First-principles data

PBEsol run on SiGeO4 (No. 1), neutral vacant oxygen site (site 8 of 8), 24-atom cell (remark: doubtful) finished: maximum atomic displacement in the host lattice = 0.708 Å
PBE run on B20 CoSi (P213), neutral N interstitial, 32-atom cell finished: maximum atomic displacement in the host lattice = 0.394 Å
PBEsol run on tetragonal germanium dioxide, neutral interstitial oxygen, under -0.5% of biaxial strain in the (001) plane, 24-atom cell finished: maximum atomic displacement in the host lattice = 0.591 Å
PBEsol run on cuprite-type silver oxide, neutral lithium interstitial, 24-atom cell finished: maximum atomic displacement in the host lattice = 1.045 Å
PBEsol run on GaAl3O6 (No. 6), neutral interstitial gallium, 30-atom cell finished: maximum atomic displacement in the host lattice = 1.486 Å
PBE run on ZrTiN2 (No. 166), neutral interstitial nitrogen, 28-atom cell finished: maximum atomic displacement in the host lattice = 0.652 Å
PBEsol run on ZrTiO4 (I41/a), neutral H interstitial, 24-atom cell finished: maximum atomic displacement in the host lattice = 0.265 Å
PBEsol run on MgZn2S3 (P3m1), neutral S interstitial, 24-atom cell finished: maximum atomic displacement in the host lattice = 0.936 Å
PBEsol run on simple cubic germanium (No. 221), neutral boron interstitial, 32-atom cell finished: maximum atomic displacement in the host lattice = 0.075 Å
PBE run on LiAlW2O8 (P2), neutral Al interstitial, 24-atom cell finished: maximum atomic displacement in the host lattice = 2.217 Å
r²SCAN+D3(BJ) run on TiSnS2Te2 (P3m1), neutral S interstitial, 24-atom cell finished: maximum atomic displacement in the host lattice = 2.089 Å
PBE run on alpha-titanium (No. 194), neutral boron interstitial, 36-atom cell finished: maximum atomic displacement in the host lattice = 0.124 Å